Simulation summary

Q: What does DFT (r2SCAN) give for N on O's site in amorphous InGaZnO4 (at an O site originally bonded to Ga at 1.89 Å, Zn at 1.95 Å, In at 2.12 Å) (remark: a learned potential made the glass; not checked against measurements, and a related check on crystals missed; a single hole may be bound too weakly; one site in one model; includes a lasting rearrangement of the glass)?
A: The transition level below conduction band (+1/0) is 0.86 eV and the transition level above valence band (+1/0) is 0.43 eV.